rev-vdW-DF2 gives the reaction CNCO* → CN* + CO* on Co(0001) a N-C distance in the transition state (breaking bond) of 1.66 Å, a magnitude of the transition state's imaginary frequency (rigid slab) of 366 cm-1, a net Bader charge on the adsorbate in the transition state of -1.06 e and a zero-point correction to the forward barrier of -0.11 eV. rev-vdW-DF2 predicts that scission of surface-bound CH3NC(CH3)(O)O into surface-bound CH3C(O)O and CH3N on Cu(111) has a N-C distance in the transition state (breaking bond) of 1.97 Å, a magnitude of the transition state's imaginary frequency (rigid slab) of 395 cm-1, a net Bader charge on the adsorbate in the transition state of -1.35 e and a zero-point correction to the forward barrier of -0.05 eV. rev-vdW-DF2 gives scission of surface-bound CHNC into surface-bound CH and CN on Ir(111) a N-C distance in the transition state (breaking bond) of 1.86 Å, a magnitude of the transition state's imaginary frequency (rigid slab) of 545 cm-1, a net Bader charge on the adsorbate in the transition state of -0.71 e and a zero-point correction to the forward barrier of -0.07 eV. rev-vdW-DF2 predicts that the elementary step CH3CH(CH3)NC(CH3)NC(CH)CH3* → CH3CH(CH3)NCCH3* + CH3C(CH)N* on NiAl(110) with mixed Al/Ni termination has a N-C distance in the transition state (breaking bond) of 1.90 Å, a magnitude of the transition state's imaginary frequency (rigid slab) of 416 cm-1, a net Bader charge on the adsorbate in the transition state of -2.22 e and a zero-point correction to the forward barrier of -0.10 eV. rev-vdW-DF2 gives CNC(CH2)NC* → CH2CNC* + CN* on Ru(0001) precovered with 3.9 N atoms/nm² (supercell area of 1.02 nm²) (remark: the layer rearranges into a higher form than its reference, and a lower one may exist; the search may have missed a lower arrangement of the layer) a N-C distance in the transition state (breaking bond) of 2.02 Å, a magnitude of the transition state's imaginary frequency (rigid slab) of 364 cm-1, a net Bader charge on the adsorbate in the transition state of -1.32 e and a zero-point correction to the forward barrier of -0.09 eV. rev-vdW-DF2 gives scission of surface-bound CH3N(C)CH2CN(CH)CH3 into surface-bound CH3N(C)CH2CNCH3 and CH on Ni(111) a N-C distance in the transition state (breaking bond) of 1.85 Å, a magnitude of the transition state's imaginary frequency (rigid slab) of 403 cm-1, a net Bader charge on the adsorbate in the transition state of -0.84 e and a zero-point correction to the forward barrier of -0.05 eV. rev-vdW-DF2 predicts that scission of surface-bound CH3N(C)CH into surface-bound CH3NC and CH on Rh(111) has a N-C distance in the transition state (breaking bond) of 1.80 Å, a magnitude of the transition state's imaginary frequency (rigid slab) of 477 cm-1, a net Bader charge on the adsorbate in the transition state of -0.45 e and a zero-point correction to the forward barrier of -0.09 eV.